Compound & Space group & Method & Remark & Maximum zone-center phonon frequency (no LO-TO splitting) [1/cm] \\
\hline
K2Sn2O3 & R32 & DFT (PBEsol) & without LO-TO splitting & 676 \\